r2SCAN on HSE06 geometries run on zinc-blende BN, V_B–Hᵢ pair, spin-3/2 defect with charge +1 in a roughly C_3v configuration (remark: a state with opposed spins is lower; not HSE06's ground state) finished: integrated spin density summed over all B sites = -0.07 electrons, integrated spin density summed over all H sites = 0.06 electrons, integrated spin density summed over all N sites = 3.00 electrons